DFT results

| Crystal | Symmetry | Theory | Remark | Result |
|---|---|---|---|---|
| AgMg2BO4 | I-42m | TASK | - | hole mass (harmonic mean over directions) 1.367 m_e |
| Sr$_{5}$CaO$_{6}$ | C2/m | r²SCAN | - | hole mass (harmonic mean over directions) 0.900 m_e |
| KRhS$_{2}$ | P-3m1 | r2SCAN+D3(BJ)-ATM | - | hole mass (harmonic mean over directions) 1.321 m_e |
| Cs$_{2}$Na$_{2}$HgSb$_{2}$ | R-3m | BLYP+D3(BJ) | doubtful | hole mass (harmonic mean over directions) 0.853 m_e |
| Cs2AuBr | P4/mmm | GGA-PBEsol | - | hole mass (harmonic mean over directions) 0.493 m_e; shear modulus (Hill average) 9.23 GPa; Young's modulus (Hill average) 23.03 GPa; elastic constant C11 26.73 GPa; elastic constant C12 9.37 GPa |
| BeCd$_{3}$TeS$_{3}$ | R3m | GAM | doubtful | hole mass (harmonic mean over directions) 0.488 m_e |
| RbYSeTe | R3m | r²SCAN | - | hole mass (harmonic mean over directions) 0.429 m_e |
| K$_{2}$LaBiS$_{4}$ | P2/m | HSE | doubtful | hole mass (harmonic mean over directions) 0.982 m_e |